Computed values

formula, system, functional, remark, standard deviation of the formation energy across sites adjacent to voids in charge state 0 [eV]
an interstitial N2 molecule in amorphous In-Ga-Zn oxide (In:Ga:Zn = 1:1:4), "Fermi level at the conduction band minimum, against N2 gas", HSE06 (relaxed in HSE06), a learned potential made the glass; not checked against measurements; without dispersion, 0.30